Calculated properties

| crystal | space group | functional | remark | ΔE$_{mix}$ vs. I-42m BeCu$_{2}$SiSe$_{4}$ and I-42m BeAu$_{2}$SiSe$_{4}$ [meV per atom] |
|---|---|---|---|---|
| tetragonal BeCuAuSiSe$_{4}$ | I-4 | HSE06 | doubtful: the cell and its end members may not have kept one structure | 4.445 |